Compound  Symmetry  Method  Ratio of the DOS at EF to the average DOS on the fuller side  Mean DOS on the fuller side of the Fermi level [per eV per atom]
Y4CoSn8  Pmm2, no. 25  r2SCAN  0.576  0.72